{"compound": "neutral complex [Cu(C8H4O4)(H2O)5] in water", "system": "octahedral, doublet, ligand bound by 1 carboxyl O; ligand, in any protonation state: phthalate", "method": "ωB97M-V/SMD//B3LYP-D4 with no outer waters", "Cu–O(carboxyl) Wiberg bond index": 0.24, "minimum copper–water Wiberg bond index": 0.07, "maximum copper–water bond order (Wiberg)": 0.18}